DFT results

- Al2CS [I-42d], holes: HSE06 + SOC thermopower at 900 K for a doping level of 1e+18 cm⁻³ 789 μV/K, thermopower at 900 K for a doping level of 1e+19 cm⁻³ 591 μV/K, thermopower at 900 K for a doping level of 1e+20 cm⁻³ 394 μV/K, thermopower at 900 K for a doping level of 1e+21 cm⁻³ 207 μV/K
- Cs2 Ni3 S4 [#194], electrons in the conduction band: r²SCAN + SOC (remark: The undoped crystal's own electrons and holes change the coefficient by 10 μV/K or more up to 10¹⁸ per cm³ at 900 K, and the second set's often at heavier doping and lower temperature too. Those values hang on the gap, and on giving electrons and holes the same relaxation time. r2SCAN usually makes a gap too narrow. HSE06 gives these bands a gap of 2.37 eV) thermopower at 900 K for a doping level of 1e+18 cm⁻³ -585 μV/K, thermopower at 900 K for a doping level of 1e+19 cm⁻³ -574 μV/K, thermopower at 900 K for a doping level of 1e+20 cm⁻³ -383 μV/K, thermopower at 900 K for a doping level of 1e+21 cm⁻³ -184 μV/K
- O4 Rb4 Sn1 [#2], holes in the valence band: r²SCAN + SOC (remark: The holes are so heavy that they may hop rather than move in bands, which the calculation assumes) thermopower at 900 K for a doping level of 1e+18 cm⁻³ 834 μV/K, thermopower at 900 K for a doping level of 1e+19 cm⁻³ 636 μV/K, thermopower at 900 K for a doping level of 1e+20 cm⁻³ 438 μV/K, thermopower at 900 K for a doping level of 1e+21 cm⁻³ 241 μV/K
- Ag2 Al2 S1 Se3 [#5], holes in the valence band: r²SCAN + SOC thermopower at 900 K for a doping level of 1e+18 cm⁻³ 794 μV/K, thermopower at 900 K for a doping level of 1e+19 cm⁻³ 596 μV/K, thermopower at 900 K for a doping level of 1e+20 cm⁻³ 397 μV/K, thermopower at 900 K for a doping level of 1e+21 cm⁻³ 201 μV/K
- Ca1 Hf1 S3 [#62], electrons in the conduction band: HSE06 + SOC thermopower at 900 K for a doping level of 1e+18 cm⁻³ -708 μV/K, thermopower at 900 K for a doping level of 1e+19 cm⁻³ -510 μV/K, thermopower at 900 K for a doping level of 1e+20 cm⁻³ -316 μV/K, thermopower at 900 K for a doping level of 1e+21 cm⁻³ -132 μV/K
- Hf2Se3S3 [Pm], holes: r²SCAN + SOC (remark: The undoped crystal's own electrons and holes change the coefficient by 10 μV/K or more up to 10¹⁸ per cm³ at 600 K and up to 10¹⁹ at 900 K, and the second set's often at heavier doping and lower temperature too. Those values hang on the gap, and on giving electrons and holes the same relaxation time. r2SCAN usually makes a gap too narrow. HSE06 gives these bands a gap of 1.21 eV) thermopower at 900 K for a doping level of 1e+18 cm⁻³ 41 μV/K, thermopower at 900 K for a doping level of 1e+19 cm⁻³ 375 μV/K, thermopower at 900 K for a doping level of 1e+20 cm⁻³ 221 μV/K, thermopower at 900 K for a doping level of 1e+21 cm⁻³ 73 μV/K
- Se2 W1 [#187], electrons in the conduction band: r²SCAN + SOC (remark: The undoped crystal's own electrons and holes change the coefficient by 10 μV/K or more up to 10¹⁸ per cm³ at 900 K, and the second set's often at heavier doping and lower temperature too. Those values hang on the gap, and on giving electrons and holes the same relaxation time. r2SCAN usually makes a gap too narrow. HSE06 gives these bands a gap of 1.42 eV) thermopower at 900 K for a doping level of 1e+18 cm⁻³ -674 μV/K, thermopower at 900 K for a doping level of 1e+19 cm⁻³ -528 μV/K, thermopower at 900 K for a doping level of 1e+20 cm⁻³ -335 μV/K, thermopower at 900 K for a doping level of 1e+21 cm⁻³ -164 μV/K
- AlF3 [P4/mbm], holes: HSE06 + SOC thermopower at 900 K for a doping level of 1e+18 cm⁻³ 850 μV/K, thermopower at 900 K for a doping level of 1e+19 cm⁻³ 652 μV/K, thermopower at 900 K for a doping level of 1e+20 cm⁻³ 453 μV/K, thermopower at 900 K for a doping level of 1e+21 cm⁻³ 255 μV/K